First-principles data

| Formula | Symmetry | Case | Functional | Result |
|---|---|---|---|---|
| gamma'-MoC | P63/mmc | at 12 GPa | HISS | lowest q = 0 optical phonon frequency ν_opt (minus sign if imaginary) 167.4 cm^-1 |
| ScPt8 | I4/mmm | - | r²SCAN | lowest q = 0 optical phonon frequency ν_opt (minus sign if imaginary) 92.30 cm^-1 |
| 27R-SiC | - | -1.5% uniaxial strain along [1-100] | PBEsol | lowest q = 0 optical phonon frequency ν_opt (minus sign if imaginary) 97.30 cm^-1 |
| indium aluminum oxide InAlO₃ | P2₁/m, no. 11 | - | MACE-MPA-0 (machine-learned potential) | lowest q = 0 optical phonon frequency ν_opt (minus sign if imaginary) 82.94 cm^-1 |
| barium silver selenide BaAg₂Se₂ | P-3m1, no. 164 | on the lattice of SrAg2Se2 | r²SCAN | lowest q = 0 optical phonon frequency ν_opt (minus sign if imaginary) 47.12 cm^-1 |
| barium platinum hydride Ba₂PtH₄ | I4/mmm, no. 139 | on the lattice of Sr2PtH4 | r²SCAN | lowest q = 0 optical phonon frequency ν_opt (minus sign if imaginary) 82.27 cm^-1 |
| SrN₃F | P2₁/m, no. 11 | - | r²SCAN+D3(BJ) | lowest q = 0 optical phonon frequency ν_opt (minus sign if imaginary) 89.33 cm^-1; relative permittivity ε_r (electronic contribution, averaged over directions) 2.773; long-wavelength refractive index n_∞ averaged over polarisation directions 1.665 |
| barium lanthanum tin oxide BaLa₂SnO₆ | R3, no. 146 | -1.5% uniaxial strain along [0001] | r²SCAN | lowest q = 0 optical phonon frequency ν_opt (minus sign if imaginary) 86.79 cm^-1; relative permittivity ε_r (electronic contribution, averaged over directions) 4.046; long-wavelength refractive index n_∞ averaged over polarisation directions 2.011; n_e − n_o -0.076 |